| Crystal | Case | Method | Remark | Thermochemical threshold energy at 0 K [eV] |
|---|---|---|---|---|
| TeBr⁻ + O dissociation channel of electron attachment to an isolated TeOBr molecule | - | B2GP-PLYP-D3(BJ)//ωB97X-D3(BJ) | not checked against measurements | 1.18 |
| dissociative ionization of gaseous BBr3(CO) into BBr2(CO) + Br⁺ + 2 e⁻ by electron impact | - | PBE0-D3(BJ)//ωB97X-D3(BJ) | not checked against measurements | 14.38 |
| the gas-phase dissociative electron attachment e⁻ + PMe2(SMe) → PMe(SMe)⁻ + CH3 | - | r2SCAN-D4//ωB97X-D3(BJ) | not checked against measurements | 1.62 |
| gas-phase dissociative ionization e⁻ + InMe2(CH2Ph) → InMe2 + CH2Ph⁺ + 2 e⁻ | - | PBE0-D3(BJ)//ωB97X-D3(BJ) | not checked against measurements | 9.41 |
| Br-atom loss on electron ionization of gaseous BrCN (products: CN⁺ + Br + 2 e⁻) | parent molecule: cyanogen bromide | r2SCAN-D4//ωB97X-D3(BJ) | - | 17.74 |
| dissociative ionization of gaseous WCl2Br into WCl2 + Br⁺ + 2 e⁻ by electron impact | - | B2GP-PLYP-D3(BJ)//ωB97X-D3(BJ) | not checked against measurements; a ground state's spin is unsure | 15.59 |
| H⁻ + CrO2H⁺ (rearranged) ion-pair channel of gas-phase CrO2H2 under electron impact | - | PBE0-D3(BJ)//ωB97X-D3(BJ) | not checked against measurements; the double hybrid and the other functionals disagree | 8.51 |
| the gas-phase dissociative electron attachment e⁻ + MoHCl2 → MoHCl + Cl⁻ | - | PBE0-D3(BJ)//ωB97X-D3(BJ) | not checked against measurements | 0.40 |
| the gas-phase dissociative electron attachment e⁻ + ScCl2(SH) → ScCl(SH) + Cl⁻ | - | B2GP-PLYP-D3(BJ)//ωB97X-D3(BJ) | not checked against measurements | 1.75 |
| gas-phase ion-pair formation e⁻ + TaF5(PMe3) → TaF5⁻ + PMe3⁺ + e⁻ | - | ωB97M-V//ωB97X-D3(BJ) | not checked against measurements | 7.85 |
| gas-phase CO⁺ formation via e⁻ + Fe(C4H6)(CO) → Fe(C4H6) + CO⁺ + 2e⁻ | ligand: butadiene | B2GP-PLYP-D3(BJ)//ωB97X-D3(BJ) | not checked against measurements | 15.98 |
| the gas-phase ion-pair formation e⁻ + AcOH → OAc⁺ (rearranged) + H⁻ + e⁻ | parent molecule: acetic acid | CCSD(T)//ωB97X-D3(BJ) | not checked against measurements | 11.59 |